Crystal; System; Theory; Remark; Result
amorphous MoO3 with 4.1 OH per nm² (a model of molybdenum's native oxide), carrying the product of O-H* + Ru(C6H6)(chd) → O-Ru(C6H6)(chd·H)*; reaction Ru(C6H6)(chd·H)* + H2 → RuH(C6H6)* + chd·H2, 1.46 nm² cell; r²SCAN+rVV10; "not checked against measurements; a lower path may exist; one patch of a glass that a learned potential made; the precursor's own reaction is doubtful"; "energy barrier with respect to the adsorbed state 1.60 eV; ΔE‡ relative to the separated reactants 1.46 eV"
bare TiN(100); "reaction C6H4N3* + H2 → benzotriazole + H* at a full inhibitor layer of benzotriazole (bound by benzotriazole → C6H4N3* + ½ H2; 5.0 per nm²), 1.78 nm² cell"; r²SCAN+rVV10; this method missed its lab check on layers' densities and losses; "energy barrier with respect to the adsorbed state 0.55 eV; ΔE‡ relative to the separated reactants 0.37 eV; ΔE, separated reactants → adsorbed products -0.15 eV; reaction energy from the separated reactants to the separated products 1.91 eV; product desorption energy 2.06 eV"
α-cristobalite SiO2(101) with 4.9 Cl per nm²; reaction Cl* + Hf(NEtMe)4 → NEtMe* + HfCl(NEtMe)3 (Hf(NEtMe)4 = tetrakis(ethylmethylamido)hafnium), 1.63 nm² cell; optB88-vdW//r²SCAN+rVV10; "r2SCAN+rVV10 missed its lab check on barriers; a lower path may exist"; "energy barrier with respect to the adsorbed state 0.92 eV; ΔE‡ relative to the separated reactants -0.06 eV"
hydroxylated rutile SnO2(110) (4.7 terminal and 4.7 bridging OH per nm²); reaction Ru(dmbd)(CO)3 → Ru(dmbd)(CO)2* + CO (Ru(dmbd)(CO)3 = tricarbonyl(2,3-dimethylbutadiene)ruthenium), in-plane cell area 1.29 nm²; HSE06-D3(BJ)//r²SCAN+rVV10; "r2SCAN+rVV10 missed its lab check on barriers; sensitive to the slab's thickness"; "energy barrier with respect to the adsorbed state 1.61 eV; ΔE‡ relative to the separated reactants 0.90 eV"
bare TaN(100), cubic phase, distorted; reaction Mo(cht)(CO)3 → Mo(cht)(CO)2* + CO* (Mo(cht)(CO)3 = tricarbonyl(cycloheptatriene)molybdenum), in-plane cell area 1.54 nm²; r²SCAN+rVV10; "this method missed its lab check on barriers; a structure isn't fully relaxed; its electronic state is in doubt; the adsorbed molecule has a nearly broken bond; the ideal slab's distortion is peculiar to this cell"; energy barrier with respect to the adsorbed state 1.68 eV
wurtzite CoO(0001) with 5.7 bridging OH per nm² (a model of cobalt's native oxide); "reaction C6H11O* + H2 → C6H12O + H* at a full inhibitor layer of 3-hexyne (bound by hexyne + H* → C6H11*; 2.8 per nm²), 1.40 nm² cell"; HSE06-D3(BJ)//r²SCAN+rVV10; r2SCAN+rVV10 missed its lab check on layers' densities and losses; "energy barrier with respect to the adsorbed state 0.98 eV; ΔE‡ relative to the separated reactants 0.92 eV; ΔE, separated reactants → adsorbed products 0.86 eV; reaction energy from the separated reactants to the separated products 1.82 eV; overall energy change from isolated reactants to isolated products (with annealing of the surface) 1.46 eV; product desorption energy 0.96 eV"
amorphous Si3N4 with 4.3×10¹⁴ cm⁻² NH2 and 4.3×10¹⁴ cm⁻² NH; "reaction [C5H7O2]* + Mo(C6H6)2 → [C5H7O2]Mo(C6H6)* + C6H6 at a full inhibitor layer of acetylacetone (enol) (bound by Hacac + NH2* → C5H7O2* + NH3; 3.4 per nm²), less one molecule per cell,, in-plane cell area 1.16 nm²"; HSE06-D3(BJ)//r²SCAN+rVV10; "not checked against measurements; from a constrained structure, not a true saddle; its edge-sharing tetrahedra may be unusually reactive; one patch of a glass that a learned potential made; the slab has a lower form"; energy barrier with respect to the adsorbed state 1.65 eV
amorphous WO3 with 4.1 OH per nm² (a model of tungsten's native oxide), carrying the product of O-H* + Ru(tmm)(CO)3 → O-Ru(CO)3(tmm·H)*; reaction Ru(CO)3(tmm·H)* + H2 → RuH(CO)3(tmm·H)* + H* (with that H on an atom that held the fragment), in-plane cell area 1.46 nm²; optB88-vdW//r²SCAN+rVV10; "not checked against measurements; one patch of a glass that a learned potential made"; "energy barrier with respect to the adsorbed state 1.19 eV; ΔE‡ relative to the separated reactants 1.09 eV"